First-principles data

gallium arsenide, Zn diffusing interstitially, path: the lowest for long-range travel, charge 0 | r²SCAN (remark: a rival form or path lies close; this method missed its lab check) | migration volume (positive if pressure raises the barrier) 0.6 Å3 | minimum ∂E_m/∂ε_biax over orientations, (001) plane, tensile strain positive -29 meV/% | dE_m/dε for in-plane biaxial strain, (001) plane (ε > 0 in tension, max. over orientations) 49 meV/% | lowest (signed) strain coefficient of the migration energy among orientations, under uniaxial tension along [110] -21 meV/% | (∂E_m/∂ε)_max over orientations, uniaxial stress along [110], tension positive 31 meV/%
zinc-blende InP in F-43m, Fe migration by the vacancy mechanism, path: the lowest for long-range travel, on In's site, paired with a vacancy of In, charge -3 | HSE (remark: a rival form or path lies close; the same calculation in r2SCAN missed its lab check) | migration volume (positive if pressure raises the barrier) -3.2 Å3 | minimum ∂E_m/∂ε_biax over orientations, (001) plane, tensile strain positive -38 meV/% | dE_m/dε for in-plane biaxial strain, (001) plane (ε > 0 in tension, max. over orientations) 98 meV/% | lowest (signed) strain coefficient of the migration energy among orientations, under uniaxial tension along [110] -27 meV/% | (∂E_m/∂ε)_max over orientations, uniaxial stress along [110], tension positive 61 meV/%